Task: estimate the r²SCAN result for PrSn$_2$ in Cmmm.
Answer: compression modulus 55 GPa

Q: What does r²SCAN give for K$_2$Mo$_2$O$_7$ in P$\bar{1}$?
A: The net magnetization is 0.00 μB/atom.

Q: What does r²SCAN give for CuGaAl$_4$Se$_8$ in P$\bar{4}$?
A: The integrated intensity of the strongest infrared band is 1170 km/mol per formula unit, the volume-normalized sum of all IR mode intensities is 12.70 km/mol per Å³, the fraction of the total IR intensity in the strongest line is 28 % and the maximum zone-center phonon frequency without the nonanalytic correction is 433 cm^-1.

Q: What does r²SCAN give for Mn$_2$Fe$_3$Ge in I4$_1$/amd?
A: The net magnetization is 0.00 μB/atom.

Task: estimate the r2SCAN+rVV10 result for Bi3SiS6 in Cmc21.
Answer: V/N 24.7 Å³/atom

Q: What does r2SCAN+rVV10 give for CsNdMnS$_3$(010) surface in Cmcm (remark: 4f levels left out)?
A: The ionization potential is 2.94 eV.

Q: What does PBEsol give for Y$_4$Ge$_3$ in I$\bar{4}$3d?
A: The V/N is 23.8 Å³/atom.

Q: What does optB86b-vdW give for Ag$_2$HgSnTeSe$_3$ in P1?
A: The heat of formation is -0.14 eV/atom.

Q: What does r2SCAN+U+rVV10 give for Li$_7$W$_5$O$_{16}$ in Cm (remark: without LO-TO splitting)?
A: The highest Γ-point phonon frequency is 901 cm^-1.

Q: What does r²SCAN give for Zr$_2$Ta$_2$C$_3$ in C2/m?
A: The V/N is 13.7 Å³/atom.

Task: estimate the r²SCAN result for TbNiZn$_{11}$ in C2/m.
Answer: mass density 8.12 g/cm^3, decomposition energy (negative if stable) 19 meV/atom and DOS(E$_F$) 0.36 per eV per atom

Task: estimate the HSE06 result for Sr$_3$TeO$_6$ in P2$_1$/c.
Answer: theoretical smallest direct band-gap energy E$_g$,dir 5.33 eV and theoretical band gap in the presence of spin-orbit coupling 5.15 eV

Q: What does r²SCAN give for Tb$_7$NiI$_{12}$(4$\bar{3}$$\bar{1}$1) surface in R$\bar{3}$ (remark: perhaps lowered by a distortion)?
A: The specific surface energy is 0.23 J/m^2.

Q: What does G₀W₀@PBEsol give for Fe$_2$Ir in I4/mmm?
A: The electron lifetime at 2 eV (G0W0 on PBEsol) is 2.6 fs, the hot-electron inelastic scattering length at 2 eV by G0W0 starting from PBEsol is 1.3 nm, the hot-electron inelastic scattering length at 5 eV by G0W0 starting from PBEsol is 1.3 nm, the G0W0/PBEsol hot-hole lifetime at 2 eV is 3.8 fs, the hole IMFP at 2 eV from PBEsol-based G0W0 is 0.8 nm and the majority-to-minority electron IMFP ratio λ↑/λ↓ at 2 eV from G₀W₀ with a PBEsol starting point is 13.2.

Q: What does r²SCAN give for Mg$_3$Ir$_2$P$_2$(40$\bar{1}$) surface in C2/m?
A: The electron work function is 3.53 eV.

Task: estimate the r2SCAN+rVV10 result for La$_2$MgZrO$_6$ in P2$_1$/c.
Answer: V/N 13.1 Å³/atom